{"formula": "bilayer of HfSSe (S-Hf-Se from the bottom) on HfSSe (Se-Hf-S from the bottom) in AcB CbA stacking", "case": "stacking listed bottom to top, anions in uppercase", "xc": "rev-vdW-DF2", "remark": "not checked against measurements", "interlayer shear frequency ω_S in the rigid-layer model [cm⁻¹]": 9.0, "ω_LBM (rigid layers) [cm⁻¹]": 27.9}